Simulation summary

Q: What does DFT-PBE give for tetragonal Ti2PbBaO6 (P4/mmm) (P = 5 GPa)?
A: The calculated electronic band gap is 1.9 eV.

Task: estimate the hybrid DFT (HSE06) result for cubic nickel orthosilicate (Fd-3m) (moments aligned ferromagnetically).
Answer: calculated electronic band gap 4.5 eV

Task: estimate the mBJ result for trigonal ZnMg2O3 (P-3m1) (+1% [0001] uniaxial strain).
Answer: calculated electronic band gap 4.7 eV

Q: What does DFT-PBE give for SrCaMn2Bi4 (P4mm) (+2.4% uniaxial strain along [100], other dimensions held) (remark: not the ground state)?
A: The calculated electronic band gap is 0.0 eV.

Task: estimate the HSEsol result for YSc6InN8 (C2/m) (+2.4% uniaxial strain along [001]).
Answer: calculated electronic band gap 1.3 eV

Q: What does SCAN give for cubic InAuRb2Br6 (Fm-3m) (lattice fixed to that of Rb2AuInI6)?
A: The calculated electronic band gap is 0.0 eV.

When SiC (P63mc) is measured, the band gap is 3.3 eV (4H, indirect).
Q: What does HSE06+D4 give for 4H-silicon carbide (P63mc configuration 2 prior to optimization)?
A: The calculated electronic band gap is 3.2 eV.

Q: What does r2SCAN+rVV10 give for monoclinic ReVNb2 (P2/m) (-1% [010] uniaxial strain)?
A: The calculated electronic band gap is 0.0 eV.